Calculated properties

Calculations on ScTe (Fm-3m) with r2SCAN yield a bulk modulus K of 68 GPa. With the Bethe-Salpeter equation for an X-ray absorption spectrum (on r²SCAN's bands), we obtain for La₃SbN₂ (Pmmn) a BSE absorption cross-section at the first N K-edge peak of 2.23 Mb.